Computed values

Within RPBE//rev-vdW-DF2, SiH₃N(CH₃)₂(ads) → N(CH₃)₂(ads) + SiH₃(ads) on CoSi₂(111) (Si termination, Co precoverage 5.4 nm⁻²) (A = 1.12 nm²) (remark: an adsorbed state may be short-lived; it may split as it lands) is found to have an activation barrier relative to the adsorbed reactant of 1.27 eV.
An O atom (bonded to 3 Ga at 1.85 to 1.98 Å) in amorphous Ga-Zn-O with Ga:Zn = 1:1 (non-defective cell, melt-quench realization 5) was studied in r2SCAN meta-GGA (remark: such values missed their lab check; a learned potential made the glass), where its ¹⁷O QCC (C_Q) equals 5.32 MHz and its EFG asymmetry parameter η equals 0.31.
Sc substituting for Mg in MgO (charge 0, spin 1/2, about D4h symmetry, nucleus: Sc with 6 O at 2.14 to 2.21 Å, part of the defect and with the most spin) was studied in PBEsol on HSE06 geometries (remark: not checked against measurements; not a gapped ground state in this method), where its scandium-45 quadrupole coupling constant (QCC) equals -0.08 MHz.
H in an interstitial position complexed with Ca substituting for Al in AlN (charge 0, Cs symmetry, local vibrational mode: the 3rd highest of 3, a bend or wag of H across its bond to N) was studied in r2SCAN meta-GGA, where its fraction of the mode's kinetic energy localized on the defect's H atom equals 0.85, its squared amplitude of the normalised mass-weighted eigenvector on one N atom at a distance of 1.02 Å from the defect H equals 0.04 and its polar angle θ of the displacement relative to c (defect H) equals 89 °.
Fe substituting for Ga complexed with Al substituting for Ga in GaN (charge 0, spin 5/2, about C1 symmetry, nucleus: Ga with 4 N at 1.94 to 1.95 Å, 3.18 Å from the atom with the most spin, the higher in isotropic coupling's size of 2 such) was studied in HSE06 hybrid DFT, where its ⁶⁹Ga quadrupole coupling constant equals -2.26 MHz, its EFG asymmetry parameter η equals 0.76, its site spin magnetisation (Voronoi-cell integration) equals 0.009 electrons, its s-orbital spin population in the atom's PAW sphere equals 0.002 electrons, its p-orbital spin population in the atom's PAW sphere equals 0.004 electrons and its d contribution to the site's PAW-sphere spin magnetisation equals 0.004 electrons.
He hopping between interstitial positions in orthorhombic MoN (Pnma, no. 62) (slowest direction, parallel to [001]) was studied in r2SCAN + harmonic transition-state theory (remark: not checked against measurements; most of the impurity would be trapped at vacancies, so a measured diffusivity would be lower), where its common logarithm of the diffusion constant in m² s⁻¹ at 100 °C equals -28.9, its common logarithm of the diffusion constant in m² s⁻¹ at 400 °C equals -18.7, its common logarithm of the diffusion constant in m² s⁻¹ at 800 °C equals -14.0, its diffusion Ea (local Arrhenius slope, 400 °C) equals 1.70 eV and its log10 D0 (D0 in m²/s, T = 400 °C) equals -6.0.
The reaction Na-O + H2 → Na-H + H-O of one molecule with one Na-O bond in amorphous Na₂Si₂O₅ network (at one 2.34 Å bond picked for a low transition state and for a low product, with the attacked Na bonded to 4 O, and the leaving O to 1 Si and 3 Na at angles of 101°, 104° and 135° to the bond) was studied in PBE0-D3(BJ) on r2SCAN+rVV10 geometries (remark: not checked against measurements; a learned potential made the glass; the search is unsure in glasses with a metal), where its energy of the pre-reaction complex relative to the gas-phase molecule and the bare glass equals -0.17 eV.
A free-standing (0001) nanofilm (thickness 2.45 nm) of trigonal Ta₂N (P3̄m1, no. 164) (atomic layers: 15, termination: Ta on N (both surfaces), as-cut outer layer spacing: 1.26 Å) was studied in PBEsol on rescaled r2SCAN geometries, where its Fermi-level DOS per atom equals 0.354 states/(eV atom).
SiHCl₃(ads) → SiHCl₂(ads) + Cl(ads) on MoSi₂(112) (tetragonal, Si termination, Br precoverage 6.5 nm⁻²) (A = 1.24 nm²) was studied in harmonic transition-state theory on RPBE//rev-vdW-DF2 (remark: the surface itself rearranges; the layer rearranges into a higher form than its reference, and a lower one may exist; the layer has a lower arrangement that the search missed; the barrier may be too high, as the path starts above the reactants' lowest state; counts from the reactant's rearranged layer; the top may be too high, as its layer is in a higher form than the reactant's), where its log10 of the reverse rate constant in s⁻¹ at 300 °C, per site at unit coverages equals -3.7.
the gas-phase dissociative ionization e⁻ + SbCl3(NHMe2) → SbCl2(NHMe2)⁺ + Cl + 2 e⁻ was studied in ωB97M-V//ωB97X-D3(BJ) (remark: not checked against measurements), where its minimum energy thermochemically required for the reaction at 0 K equals 9.59 eV.
the product complex of the gas-phase protolysis Al(CH3CH(CH3)O)(CH3)2 + HBr → Al(CH3)2Br + CH3CH(CH3)OH (singlet) was studied in r2SCAN-D4//ωB97X-D3(BJ) (remark: not checked against measurements), where its ΔH_298 with respect to the isolated reactants equals -131.6 kJ mol⁻¹.
The O atom (of those within 4 Å) whose 1s level changes most at interstitial H (charge -1) in amorphous In-Zn-O with In:Zn = 1:2 was studied in r2SCAN ΔSCF (remark: not checked against measurements; a learned potential made the glass; without the cell's charged background, about 0.2 eV higher per unit of positive charge; some sites may ionize in a larger cell; some sites aren't minima in HSE06; some sites include a lasting rearrangement of the glass; most sites probably have a lower form), where its average O 1s chemical shift from the mean oxygen binding energy in the defect-free film (28 sites) equals -0.29 eV, its O 1s chemical shift with respect to the average O 1s binding energy in the defect-free film, lowest of 28 sites equals -1.07 eV, its O 1s core-level binding energy shift relative to the O average in the defect-free film (maximum over 28 sites) equals 0.46 eV, its mean core-level binding-energy shift ΔEB of O 1s (10 sites bonded to 2 In and 2 Zn, zero at the O average of the defect-free film) equals -0.25 eV, its ΔEB(O 1s) relative to the O average in the defect-free film (mean of the 3 sites coordinated to 3 In) equals -0.85 eV and its mean core-level binding-energy shift ΔEB of O 1s (8 sites bonded to 1 In and 3 Zn, zero at the O average of the defect-free film) equals -0.16 eV.